crystal, symmetry, system, theory, remark, result
Y₂CuSe, "P2₁/m, #11", "neutral Se vacancy, 32-atom supercell", r²SCAN, -, density of states within about 0.4 eV of the Fermi energy 0.676 states/eV per atom
Zr₂SnTiTe₈, "C2/m, #12", -, rev-vdW-DF2, -, V/N 31.1 Å³ per atom
(112̄0)-oriented ZnAlPS surface, "R3m, #160", t_film = 13.4 Å, HISS, -, calculated min. direct gap 3.143 eV
LaFeAl11, P-1, "neutral Al vacancy (next to 8 Al and 1 Fe), 26-atom cell, from the pure elements", GGA-PBEsol, -, formation enthalpy 0.83 eV
hexagonal Mg₃BN₃, -, "Rh at the Mg position (3-fold site), site fraction 1/24", GGA-PBEsol, "doubtful: the moment doesn't fit the electron count, so bands are partly filled on this k-mesh", calculated maximum bandgap in the neighbourhood of the Fermi energy 0.639 eV; calculated HOMO-LUMO energy gap ΔEHL 0.000 eV
(001)-oriented In₂HfCl₂Br₄ surface, "C2/m, #12", t_film = 6.0 Å, GGA-PBEsol, -, γ_surf 0.05 J m-2
(101)-oriented SrFe₂P₂ surface, "I4/mmm, #139", t_film = 10.7 Å, GGA-PBEsol, -, net magnetic moment μ 0.25 μB per atom
(110)-oriented La₂Ni₃Si₂ surface, "C2/m, #12", t_film = 10.4 Å, HISS+SOC, -, calculated band gap 0.00 eV
ZrAg₅, "P4/mmm, #123", -, GGA-PBEsol, without LO-TO splitting, ω_max(Γ) 184 cm^-1
NiSeO4, Cmcm, "S substituting for Se, 1 in 6", HSE, -, calculated maximum bandgap in the neighbourhood of the Fermi energy 4.207 eV; calculated HOMO-LUMO energy gap ΔEHL 4.207 eV; total spin moment per cell 12 μB; maximum spin magnetic moment on a single atom 1.761 μB
Mg₈Rh₂Au, "P1̄, #2", "neutral N interstitial defect, 33-atom supercell", r²SCAN, -, density of states within about 0.4 eV of the Fermi energy 0.316 states/eV per atom
(100)-oriented BaAgInP₂ surface, "C2/m, #12", t_film = 12.9 Å, MS-B86bl, -, ionization energy 3.37 eV